Calculated properties

DFT-PBEsol run on Ni3RuSi8 in Pm-3m, neutral Ni vacancy, 24-atom cell finished: density of states within about 0.4 eV of the Fermi energy = 0.251 states/eV per atom
PET-OMat-S (machine-learned potential) run on HfPtSe2Te2, neutral Te-on-Se antisite (next to 1 Hf and 2 Pt) in a sheet, 36-atom cell, from the pure elements finished: formation energy E_f = 0.13 eV